Simulation summary

compound	case	functional	final count of defect atoms (interstitials + shifted atoms + antisites)	N_repl (same-species replacements)	final displacement of the primary knock-on atom [Å]
MoS2 (molybdenum disulphide)	Mo recoil, 2H polytype, bonded to 6 S, 150-atom cell at 0 K, at r2SCAN+rVV10's lattice, kicked about 3° off the line of one of its bonds, towards that neighbour, 3° from pointing at a bonded neighbour, 130° from the c axis, on a line that passes 0.1 Å from the S atom 2.4 Å ahead, one trajectory after a recoil of 17.2 eV	r²SCAN molecular dynamics	2	0.00	1.7